| Compound | Symmetry | Method | Result |
|---|---|---|---|
| Rb2NpCl4F2 | C2/m | r2SCAN+U | volume 27.3 Å³/atom |
| GaInLa2Se5 | Cmc21 | r2SCAN+rVV10 shifted to the HSE06 gap | refractive index at long wavelengths 2.92; electronic permittivity 8.51; refractive index at 589 nm 3.24; birefringence at long wavelengths 0.191; birefringence at 589 nm 0.195; onset of direct absorption at 1 per μm 1.20 eV |
| O13P3V3 | P21/m | r2SCAN+U | other spins edge below the valence band top 1.66 eV; other spins edge above the conduction band bottom 0.81 eV |
| C13H14N2O3S | P-1 | r2SCAN+rVV10 | hole mass (at 12° from [1−10]) 3.0 m_e; hole mass (at 15° from the normal to the ab plane) 5.6 m_e; hole mass (at 8° from [110]) 26 m_e |
| As2TiV | P-3m1 | r²SCAN | states at the Fermi level 0.53 per eV per atom |
| Cr4GaSe8Zn | F-43m | r²SCAN | mean Bader basin volume (Zn) 15.3 Å³; mean Bader basin volume (Ga) 16.2 Å³; mean Bader basin volume (Cr) 10.9 Å³; mean Bader basin volume (Se) 27.9 Å³ |
| C8H17BrN2 | P21 | r2SCAN+rVV10 | mean Bader basin volume (C) 8.0 Å³; mean Bader basin volume (H) 6.1 Å³; mean Bader basin volume (N) 9.3 Å³; mean Bader basin volume (Br) 42.6 Å³ |
| KPbBiBr6 | P-31c | r2SCAN+rVV10 | field gradient Vzz (Bi) 0.78 ×10²¹ V/m²; field gradient's asymmetry (Bi) 0.00; quadrupole coupling size (Bi) 8.01 MHz; highest NQR line (Bi) 1.33 MHz; field gradient Vzz (Br) -17.7 ×10²¹ V/m²; field gradient's asymmetry (Br) 0.93 |